cubic GaSb [F-43m], pure shear stress on the (110) plane in the [1-10] direction by r²SCAN → shortest Ga–Sb bond length at peak stress among bonds present in the unstrained crystal 2.67 Å, max. Ga-Sb interatomic distance at max. stress (zero-strain neighbor list) 2.69 Å
hydroxylated monoclinic ZrO2(-111), with 4.5 bridging OH per nm², Hf atom (bonded to 4 N, and to 2 O of the surface) of intact adsorbed Hf(NEtMe)4, coverage 0.75 per nm² by HSE06 ΔSCF on r²SCAN+rVV10 geometries (remark: not checked against measurements; at best metastable, as a reacted form is lower; a bond of the surface opens; less sure for a transition metal in a compound) → Hf 4f7/2 core-level shift (CLS) referenced to Hf coordinated by 4 N in the free Hf(NEtMe)4 molecule 0.14 eV